Computed values

rev-vdW-DF2//r2SCAN+rVV10 run on bare silicon (001) wafer surface, 2×1 reconstructed, reaction SnH4(g) → SnH3* + H* (dissociative adsorption) at neighbouring atoms of two dimers in one row (bare Si and bare Si), slab model with a 2.36 nm² lateral cell (remark: not checked against measurements) finished: energy of adsorption before reaction, with negative values for bound states = -0.62 eV